Computed values

## Tl2Pt3S4 in Immm
r²SCAN+rVV10 results
net magnetic moment: 0.00 μB per atom

## M'-YTaO4
DFT-PBE results
net magnetic moment: 0.00 μB per atom

## SrCaAl in Pnma
DFT (r2SCAN) results
net magnetic moment: 0.00 μB per atom

## Li4ScOsO6 in No. 12
DFT (r2SCAN) results
net magnetic moment: 0.00 μB per atom

## LiMn2O4 in No. 10
r²SCAN+U results
net magnetic moment: 0.00 μB per atom

## TlZnCl3 in Cmcm
r²SCAN+rVV10 results
net magnetic moment: 0.00 μB per atom

## Na2Fe11O17 in R-3m
r²SCAN+U results
net magnetic moment: 0.00 μB per atom

## Mn2GeP in No. 187
DFT (r2SCAN) results
net magnetic moment: 0.00 μB per atom

## CrB in No. 62
DFT-PBE results
net magnetic moment: 0.00 μB per atom

## Sc2CBr2 in No. 164
r²SCAN+rVV10 results
net magnetic moment: 0.00 μB per atom

## Zn(SCN)2 in No. 82
DFT (r2SCAN) results
net magnetic moment: 0.00 μB per atom

## VCl2F2 in No. 139
r²SCAN+rVV10 results
net magnetic moment: 0.00 μB per atom

## RbAu(SO4)2 in No. 2
hybrid DFT (HSE06) results
net magnetic moment: 0.00 μB per atom

## Mn3VF8 in No. 65
r²SCAN+U results
net magnetic moment: 0.17 μB per atom

## CoMnO3(OH) in No. 4
DFT (r2SCAN) results
net magnetic moment: 0.00 μB per atom

## CsAuCd in Imm2
r²SCANh results
net magnetic moment: 0.00 μB per atom

## Mg(ClO4)2·6H2O in No. 31
r²SCAN+D3 results
net magnetic moment: 0.00 μB per atom

## Ca2TaVO6 in No. 11
r²SCAN+U results
net magnetic moment: 0.00 μB per atom

## AlCrO3 in No. 148
DFT-PBE results
net magnetic moment: 0.00 μB per atom

## Hf2ZrO6 in No. 164
DFT (r2SCAN) results
net magnetic moment: 0.00 μB per atom

## TiNbC in No. 65
DFT (r2SCAN) results
net magnetic moment: 0.00 μB per atom

## ZnFe(CO3)2 in No. 148
r²SCAN+U results
net magnetic moment: 0.00 μB per atom

## PtAu2I2Cl2 in P-1
r²SCAN+rVV10 results
net magnetic moment: 0.00 μB per atom

## NaLuTiO4 in No. 129
hybrid DFT (HSE06) results
net magnetic moment: 0.00 μB per atom

## Cu2HgO4 in No. 88
DFT-PBE results
net magnetic moment: 0.00 μB per atom

## NASICON-type Na3Fe2(PO4)3 in No. 15
DFT (r2SCAN) results
net magnetic moment: 0.00 μB per atom

## AgBiS2 in P3121
r²SCAN+rVV10 results
net magnetic moment: 0.00 μB per atom

## AgBI4 in No. 82
DFT (r2SCAN) results
net magnetic moment: 0.00 μB per atom

## LuOBr in No. 129
r²SCAN+rVV10 results
net magnetic moment: 0.00 μB per atom

## TeSe2 in C2
r²SCAN+D3 results
net magnetic moment: 0.00 μB per atom

## Th4CN3 in No. 221
DFT (r2SCAN) results
net magnetic moment: 0.00 μB per atom

## RhPdAs in No. 129
r²SCAN+rVV10 results
net magnetic moment: 0.00 μB per atom